{"compound": "fluorite-type PtSn2", "space_group": "Fm-3m, no. 225", "method": "optB86b-vdW", "K0 [GPa]": 99}
{"compound": "TiZrN2", "space_group": "P4/mmm", "method": "DFT (PBE)", "formation energy per atom [eV atom⁻¹]": -1.67}